DFT results

Ti$_{3}$Ge (space group I$\bar{4}$, #82), isolated As solute atom by r2SCAN meta-GGA (remark: it replaces Ge; with a chemical potential of -2.01 eV for the replaced atom) -> solution energy referenced to the solute's elemental chemical potential -3.05 eV